First-principles data

Q: What does GGA-PBEsol give for La2Rh3CuGa4 [P-4m2]?
A: The C33 is 154.3 GPa, the C44 is 26.50 GPa and the νH is 0.450.

Task: estimate the r²SCAN result for monoclinic Ag₂Hg₇P₈Br₆ [No. 12].
Answer: length of lattice vector a 12.94 Å, length of lattice vector b 11.01 Å and length of lattice vector c 8.174 Å

Task: estimate the HSE result for Pd substituting for Ir (PdIr) in rhombohedral IrCoNi₂Al₄ [No. 166] (sublattice concentration 1/4) (remark: doubtful).
Answer: substitution energy 0.53 eV

Q: What does PET-OMAD-S (machine-learned potential) give for the (001) surface of AuSnSb [Pbca] (19.7 Å film)?
A: The surface energy σ is 0.58 J/m².

Q: What does HSE give for Cs2PdHgCl6 [I4/mmm]?
A: The E_f is -1.33 eV/atom.

Q: What does r²SCAN give for rhombohedral Mg₂Cd₂S₃Se [No. 160]?
A: The length of lattice vector a is 4.124 Å and the length of lattice vector c is 40.49 Å.

Q: What does HSE give for C substituting for O (C_O) in wakefieldite (yttrium orthovanadate) (sublattice concentration 1/24)?
A: The length of lattice vector a is 7.146 Å, the length of lattice vector c is 6.299 Å, the average nearest-neighbor distance at the doped site is 1.860 Å and the change in average atomic volume is 1.234 %.

Task: estimate the HSE result for a neutral Ca-on-Ga antisite in CaV2Ga4 [I4/mmm] (28-atom cell).
Answer: average DOS within approximately ±0.4 eV of the Fermi level 0.446 states/eV per atom

Q: What does r²SCAN give for tetragonal Cu₄In₅Sn₃ [No. 121]?
A: The mass density is 7.731 g/cm3, the average nearest-neighbor distance ⟨dNN⟩ is 2.738 Å, the length of lattice vector a is 6.325 Å, the length of lattice vector c is 12.72 Å and the average distance between Cu and its 8 nearest neighbours is 2.744 Å.

Task: estimate the SG4 result for cubic TaAl₇ [No. 225].
Answer: average DOS within approximately ±0.4 eV of the Fermi level 0.611 states/eV per atom

Task: estimate the HSEsol result for a (101) film of Rh5Al (about 11 Å thick ({331} on the underlying cubic axes), with Cu for the outermost Rh).
Answer: average DOS within approximately ±0.2 eV of the Fermi level 0.660 states/eV per atom

Task: estimate the DFT-LDA result for a neutral Nb-on-Ta antisite (NbTa) in orthorhombic Li₂TaNbO₆ [No. 25] (40 atoms per supercell, pure elements as reference) (remark: doubtful: it includes the strain energy of another functional's geometry).
Answer: defect formation energy 0.46 eV

Q: What does GGA-PBEsol give for the (110) face of tetragonal RbScO₂ [No. 122] (t_film = 6.3 Å)?
A: The calculated energy gap is 2.69 eV.

Task: estimate the r2SCAN+rVV10 result for the (110) surface of TaNbMoMn [P4mm] (6.6 Å film) (remark: doubtful).
Answer: degree of spin polarisation around EF -27.92 %

Q: What does HSE give for the (101) face of tetragonal ScTiAg₄ [No. 123] (t_film = 12.8 Å)?
A: The total magnetic moment per atom is 0.25 Bohr magnetons per atom.

Q: What does r2SCAN+SOC give for rhombohedral Ba₂PtCuZn₆ [No. 166] (remark: doubtful: it includes the strain energy of another functional's geometry)?
A: The E_f is -0.34 eV/atom.